Computed values

According to LDA, MoCo3 [I4/mmm] has an average DOS within approximately ±0.2 eV of the Fermi level of 1.156 states/eV per atom, an avg. Fermi velocity vF of 2.250 10⁵ m/s, a spin polarisation of the electronic states near the Fermi level of -10.00 % and a max. atomic spin moment ms of 0.740 μB.
At the HSE06 level, tetragonal CuAl7 [P4/mmm] shows a calculated energy band gap of 0.00 eV.
At the r2SCAN+rVV10 level, KRbS [P42/mmc] shows an orientationally averaged effective hole mass (harmonic average) of 2.663 mₑ.
At the MACE-MPA-0 (machine-learned potential) level, monoclinic Rb2K2AuICl2 [P2/m] shows a volume per atom of 39.7 Å^3/atom.
According to r2SCAN+rVV10, tetragonal CaRhCoP2 [I-4m2] ([110]–[001] shear strain: +4.5%) has an average DOS within approximately ±0.2 eV of the Fermi level of 0.448 states/eV per atom, a spin polarisation of the electronic states near the Fermi level of 25.23 %, a max. atomic spin moment ms of 1.082 μB, a total energy per atom referenced to zero strain of 8.485 meV/atom and a shearing stress of 4.089 GPa.
According to rev-vdW-DF2, monoclinic Ti4PAsBiSb [P2/m] has an average DOS within approximately ±0.2 eV of the Fermi level of 0.686 states/eV per atom.
At the MACE-MPA-0 (machine-learned potential) level, trigonal Cs3Ta2BiO9 [P-3m1] shows an elastic tensor component C44 of 53.78 GPa, a VRH Poisson's ratio of 0.102, a speed of sound (longitudinal, polycrystalline) of 4.085 km s⁻¹, an isotropic aggregate VS of 2.720 km s⁻¹ and an elastic Debye temperature θD of 351.6 K.
According to r2SCAN0, trigonal GaAlBAs3 [P3m1] (P = 7.5 GPa) has a calculated minimum direct band gap of 2.179 eV.
According to MACE-MPA-0 (machine-learned potential), tetragonal CdHgO2 [I-42d] has a lowest zone-centre optic mode frequency (negative when imaginary) of 44.41 cm-1.
At the MS1 level, SrAg2Te2 [P-3m1] shows a volume per atom of 29.1 Å^3/atom.
At the r2SCAN level, trigonal Ba3ZrSnPbO9 [P3m1] (remark: doubtful) shows an orientationally averaged effective hole mass (harmonic average) of 1.200 mₑ.
At the PBEsol level, TiMo2Sb [Ama2] shows a lowest zone-centre optic mode frequency (negative when imaginary) of 111.8 cm-1, a λ of 0.480 and an electronic mean free path at room temperature of 4.155 nm.
According to EAM (force field), tetragonal Ti4Fe [I4/m] (P = 6 GPa) has a lowest zone-centre optic mode frequency (negative when imaginary) of 151.8 cm-1.
At the HSE06 level, tetragonal Pb6CdSe7 [I4/mmm] shows a calculated energy band gap of 0.95 eV.
According to PBEsol, cubic Ti6SiAs [Pm-3] has a lowest zone-centre optic mode frequency (negative when imaginary) of 145.0 cm-1.
At the rVV10 level, monoclinic GaCl [C2/m] (remark: without LO-TO splitting) shows a highest phonon wavenumber at q = 0 (without LO–TO splitting) of 291 cm-1.
At the HSE06 level, cubic MgCuP [F-43m] shows a formation enthalpy of -0.49 eV per atom.
At the GFN1-xTB (tight binding) level, tetragonal CoSi2 [I4/mcm] (remark: without LO-TO splitting) shows a highest phonon wavenumber at q = 0 (without LO–TO splitting) of 367 cm-1.
According to HSE06, tetragonal HfTiLi [P4/nmm] has a calculated energy band gap of 0.00 eV.
At the mTASK level, rhombohedral ZnTiF6 [R-3] shows a calculated energy band gap of 5.31 eV.
At the PET-MAD-S 1.6 (machine-learned potential) level, tetragonal Mo2CuRh [P4/mmm] shows a formation enthalpy of 0.11 eV per atom.
At the SevenNet-0 (machine-learned potential) level, orthorhombic SrMnIrAs2 [F222] shows a formation enthalpy of -0.61 eV per atom.
According to LDA, rhombohedral PbB2HfS6 [R-3] has a CBM effective mass of 0.35 mₑ.
According to PET-OMAD-S+D3(BJ) (machine-learned potential), monoclinic Rb4HCl2Br [P2/m] has a formation enthalpy of -1.59 eV per atom.